Computed values

HSE06 predicts that Zr substituting for Nb (site 1 of 5) in Nb14ZnSn [P4/mmm] (1 in 28) has a substitution energy E_sub of 0.8 eV.
PBEsol gives WMo2Ru3 [#187] (remark: without LO-TO splitting) a highest phonon wavenumber at q = 0 (without LO–TO splitting) of 235 cm⁻¹.
PBEsol gives a zinc atom occupying a platinum lattice site (Zn_Pt) in Pt2Al3 [#164] (8.33% Zn) a density of electronic states g(E) within roughly 0.4 eV on either side of the Fermi level of 0.191 states/eV per atom.
MACE-MPA-0+D3(BJ) (machine-learned potential) gives K2LiAgTiS4 [P1] an incompressibility of 24 GPa.
HSE06 gives a (100)-oriented surface of CoPdP [#129] (8.9 Å film) a density of electronic states g(E) within roughly 0.2 eV on either side of the Fermi level of 0.250 states/eV per atom.
r²SCAN predicts that Rb substituting for Ba (10-fold site) in Ba2GeBi2 [C2/m] (1 in 12) has a substitution energy E_sub of 1.7 eV.
PBEsol predicts that YPdBi2 [P4/nmm] has a formation energy of -0.7 eV atom⁻¹.
PBEsol gives Hf4Zr3Ti [Pmn21] a density of electronic states g(E) within roughly 0.4 eV on either side of the Fermi level of 1.100 states/eV per atom, a polycrystalline shear modulus in the Voigt-Reuss-Hill approximation of 43.77 GPa, an E_VRH of 115.6 GPa, a polycrystalline Poisson's ratio ν (Hill average) of 0.321, a longitudinal sound velocity v_l (polycrystalline) of 4.061 km/s and a transverse elastic wave velocity in the polycrystal of 2.085 km/s.